First-principles data

## zincblende BP, As interstitial, charge state -1
PBEsol results
remark: from a small supercell, whose images affect the defect strongly
As–P distance to the 2nd nearest P atom: 2.49 angstrom
As–P stretching force constant for the 2nd nearest P atom: 4.9 eV/Å²
d(As–P) for the 3rd nearest P atom: 2.55 angstrom
spring constant for stretching between arsenic and the 3rd closest phosphorus atom: 4.7 eV/Å²

## B3 AlP, Al-site As, neutral charge state
r2SCAN results
shortest As–P distance around As (×4): 2.51 angstrom
As–P bond-stretching force constant (4 nearest P neighbours): 3.6 eV/Å²